First-principles data

pristine (010) facet of Pnma NiSi (smallest lattice constant b), surface Ni atom (bonded to 4 Si, and to Mg of the adsorbate; level with the adsorbate-free surface's top heavy atom) beside reacted MgCp2 (split into C5H5Mg (on Ni) and C5H5 (on Ni and Si)), θ = 0.89 nm⁻²
functional: r2SCAN+rVV10
remark: the thin slab distorts; the surface is metastable, as it has a lower form; other products may be lower
d_min(Ni–Si): 2.20 angstrom
largest bonded Ni–Si distance: 2.35 angstrom
surface–adsorbate Ni–Mg bond length: 2.67 angstrom